Computed values

## a-InZnO (In:Zn = 5:1), Zn atom (neighbours O at 1.95, 1.97, 2.01 and 2.02 Å; nearest metal Zn at 3.01 Å; 2.14 Å from the defect) at an O vacancy (charge +2; the missing O was bonded to 1 In and 2 Zn; nearest metals Zn at 2.0 Å, Zn at 2.1 Å, In at 2.3 Å, Zn at 3.2 Å and In at 3.6 Å)
HSE06 ΔSCF on r2SCAN geometries results
remark: not checked against measurements; a learned potential made the glass; without the cell's charged background, about 0.2 eV higher per unit of positive charge
Zn 2p XPS binding energy shift vs. the mean over Zn atoms in the defect-free film: 0.57 eV

## a-InZnO (In:Zn = 1:2), Zn atom (with a share of the trapped electrons; neighbours O at 1.95, 1.99 and 2.08 Å; nearest metal Zn at 2.48 Å; 1.68 Å from the defect) at an O vacancy (charge 0; the missing O was bonded to 4 Zn; nearest metals Zn at 1.6 Å, Zn at 1.7 Å, Zn at 1.8 Å, Zn at 2.4 Å and Zn at 3.4 Å)
HSE06 ΔSCF on r2SCAN geometries results
remark: not checked against measurements; a learned potential made the glass
Zn 2p XPS binding energy shift vs. the mean over Zn atoms in the defect-free film: -0.13 eV

## amorphous phase of InGaZnO₄ (270 K/ps quench), Zn atom (with a share of the trapped electrons; neighbours O at 1.98, 2.17 and 2.20 Å; nearest metal In at 2.58 Å; 1.57 Å from the defect) at an O vacancy with one H 3.0 Å away (charge -1; as H on metal; the missing O was bonded to 1 In, 1 Ga and 1 Zn; the metals nearest to the vacant site are Zn at 1.6 Å, In at 2.0 Å, Ga at 2.5 Å, Zn at 3.1 Å and Zn at 3.5 Å)
HSE06 ΔSCF on r2SCAN geometries results
remark: not checked against measurements; a learned potential made the glass; it may ionize in a larger cell; metals trap two of the electrons, and in HSE06 such forms are almost never as stable as charge +1; includes a lasting rearrangement of the glass; without the cell's charged background, about 0.2 eV higher per unit of positive charge
Zn 2p XPS binding energy shift vs. the mean over Zn atoms in the defect-free film: -0.08 eV

## sphalerite zinc(II) selenide, selenium–zinc divacancy, charge 0, atom: Zn with 3 Se at 2.37 to 2.39 Å, 3.0 Å from the defect
HSE06 ΔSCF on r2SCAN geometries results
remark: such values missed their lab check, which had only other elements
Zn 2p core-level shift relative to the perfect crystal: 0.69 eV

## a-InZnO (In:Zn = 1:1), Zn atom (neighbours O at 1.98, 1.99 and 2.08 Å; H at 1.62 Å; nearest metal Zn at 2.73 Å; 1.62 Å from the defect) at an O vacancy holding two H (charge 0; as two H on metals; the missing O was bonded to 2 In and 2 Zn; nearest metals Zn at 2.0 Å, In at 2.1 Å, Zn at 2.5 Å, In at 2.7 Å and In at 3.4 Å)
r2SCAN ΔSCF results
remark: not checked against measurements; a learned potential made the glass; the structure isn't a minimum in HSE06
Zn 2p XPS binding energy shift vs. the mean over Zn atoms in the defect-free film: 0.14 eV

## amorphous In-Ga-Zn-O (In:Ga:Zn = 1:3:6), Zn atom (with a share of the trapped electrons; neighbours O at 1.94, 1.94 and 2.37 Å; nearest metal Ga at 2.36 Å; 1.82 Å from the defect) at an O vacancy with one H 4.0 Å away (charge -1; as H on metal; the missing O was bonded to 2 Ga and 2 Zn; the metals nearest to the vacant site are Ga at 1.3 Å, Zn at 1.8 Å, Zn at 2.0 Å, Zn at 3.1 Å and Ga at 3.6 Å)
r2SCAN ΔSCF results
remark: not checked against measurements; a learned potential made the glass; metals trap two of the electrons, and in HSE06 such forms are almost never as stable as charge +1; includes a lasting rearrangement of the glass; without the cell's charged background, about 0.2 eV higher per unit of positive charge
Zn 2p XPS binding energy shift vs. the mean over Zn atoms in the defect-free film: 0.38 eV

## bilayer of a-Al₂O₃ on top of a-InGaZn₄O₇, Zn atom (bonded to 3 O at 1.86 to 1.93 Å; 2.6 Å from the defect's centre; 1.1 Å into the amorphous InGaZn4O7 from the interface) at an O vacancy (charge +2; 2.2 Å into the amorphous InGaZn4O7 from the interface) in a stack
r2SCAN ΔSCF on HSE06 geometries results
remark: atoms' shifts narrowly missed their lab check; one small model of the interface
ΔEB(Zn 2p) referenced to the average line position inside the a-InGaZn₄O₇ layer without the defect: 1.56 eV

## amorphous In-Zn oxide (In:Zn = 2:1), Zn atom (neighbours O at 1.93, 1.94 and 2.06 Å; H at 1.74 Å; nearest metal Zn at 2.85 Å; 1.74 Å from the defect) at interstitial H (charge -1; as H on metal; nearest metals Zn at 1.7 Å, In at 1.9 Å, Zn at 2.8 Å, Zn at 3.0 Å and Zn at 3.4 Å)
r2SCAN ΔSCF results
remark: not checked against measurements; a learned potential made the glass; usually not the lowest form at this charge; includes a lasting rearrangement of the glass; without the cell's charged background, about 0.2 eV higher per unit of positive charge
Zn 2p XPS binding energy shift vs. the mean over Zn atoms in the defect-free film: 0.43 eV

## amorphous In-Ga-Zn-O (In:Ga:Zn = 1:1:4), Zn atom (with a share of the trapped electrons; neighbours O at 2.03, 2.14, 2.21 and 2.49 Å; nearest metal Zn at 2.58 Å; 1.62 Å from the defect) at an O vacancy (charge 0; the missing O was bonded to 3 Zn; nearest metals Zn at 1.6 Å, Zn at 1.7 Å, Zn at 2.1 Å, Zn at 3.0 Å and Zn at 3.0 Å)
LAK ΔSCF on r2SCAN geometries results
remark: not checked against measurements; a learned potential made the glass
Zn 2p XPS binding energy shift vs. the mean over Zn atoms in the defect-free film: -0.13 eV

## amorphous In-Ga-Zn oxide (In:Ga:Zn = 2:1:3), Zn atom (neighbours O at 1.93, 2.03, 2.09 and 2.09 Å; H at 1.74 Å; nearest metal Zn at 3.04 Å; 1.74 Å from the defect) at interstitial H (charge -1; as H on metal; nearest metals Zn at 1.7 Å, In at 1.8 Å, Zn at 2.7 Å, Zn at 2.8 Å and Zn at 3.0 Å)
LAK ΔSCF on r2SCAN geometries results
remark: not checked against measurements; a learned potential made the glass; usually not the lowest form at this charge; includes a lasting rearrangement of the glass; without the cell's charged background, about 0.2 eV higher per unit of positive charge
Zn 2p XPS binding energy shift vs. the mean over Zn atoms in the defect-free film: -0.58 eV

## a-InZnO (In:Zn = 1:5), Zn atom (neighbours O at 1.98, 2.02, 2.02 and 2.49 Å; H at 1.71 Å; nearest metal Zn at 3.12 Å; 1.71 Å from the defect) at interstitial H (charge -1; as H on metal; nearest metals Zn at 1.7 Å, In at 1.9 Å, In at 2.8 Å, Zn at 2.8 Å and Zn at 2.9 Å)
LAK ΔSCF on r2SCAN geometries results
remark: not checked against measurements; a learned potential made the glass; usually not the lowest form at this charge; without the cell's charged background, about 0.2 eV higher per unit of positive charge
Zn 2p XPS binding energy shift vs. the mean over Zn atoms in the defect-free film: -0.27 eV

## amorphous In-Ga-Zn oxide (In:Ga:Zn = 4:1:1), Zn atom (neighbours O at 1.94, 1.94, 2.00 and 2.11 Å; nearest metal In at 2.97 Å), defect-free, quenched sample 6
r2SCAN ΔSCF results
remark: not checked against measurements; a learned potential made the glass
Zn 2p XPS binding energy shift vs. the mean over Zn atoms in the defect-free film: 0.16 eV

## bilayer of a-HfO₂ on top of a-In₃GaZn₂O₈, Zn atom (bonded to 4 O at 1.89 to 1.98 Å; 3.9 Å from the defect's centre; 0.3 Å into the amorphous In3GaZn2O8 from the interface) at interstitial O (charge 0; 0.4 Å into the amorphous In3GaZn2O8 from the interface) in a stack
HSE06 ΔSCF results
remark: atoms' shifts narrowly missed their lab check; one small model of the interface
ΔBE (Zn 2p, same atom, with defect minus without): -0.07 eV

## monoclinic gallia, complex formed by a Ti-for-Ga substitution and a Zn-for-Ga substitution, charge 0, on the Ga site with 6 O at 1.94 to 2.07 Å, atom: Zn with 6 O at 1.98 to 2.26 Å, part of the defect
r2SCAN ΔSCF results
remark: such values missed their lab check, which had only other elements
Zn 2p core-level shift with respect to Zn_Ga in the -1 charge state: 0.63 eV
initial-state component of the Zn 2p XPS chemical shift, referenced to zinc substituting for gallium in the -1 charge state: 0.68 eV
final-state screening term in ΔEB(Zn 2p) relative to Zn_Ga(q = -1): -0.05 eV

## amorphous In-Ga-Zn-O (In:Ga:Zn = 2:1:2), Zn atom (neighbours O at 1.95, 1.95, 2.01 and 2.08 Å; nearest metal Zn at 3.18 Å; 2.48 Å from the defect) at interstitial H (charge +1; as a hydroxyl; nearest metals Zn at 2.5 Å, Zn at 2.5 Å, Ga at 2.5 Å, In at 2.7 Å and In at 3.2 Å)
r2SCAN ΔSCF results
remark: not checked against measurements; a learned potential made the glass; without the cell's charged background, about 0.2 eV higher per unit of positive charge
Zn 2p XPS binding energy shift vs. the mean over Zn atoms in the defect-free film: 0.46 eV

## a-GaZnO (Ga:Zn = 1:2), Zn atom (with a share of the trapped electrons; neighbours O at 2.03 and 2.05 Å; nearest metal Zn at 2.64 Å; 2.63 Å from the defect) at interstitial H (charge -1; as a hydroxyl; nearest metals Zn at 2.4 Å, Zn at 2.6 Å, Zn at 2.6 Å, Zn at 2.6 Å and Zn at 2.7 Å)
HSE06 ΔSCF on r2SCAN geometries results
remark: not checked against measurements; a learned potential made the glass; metals trap two of the electrons, and in HSE06 such forms are almost never as stable as charge +1; includes a lasting rearrangement of the glass; without the cell's charged background, about 0.2 eV higher per unit of positive charge
Zn 2p XPS binding energy shift vs. the mean over Zn atoms in the defect-free film: 0.30 eV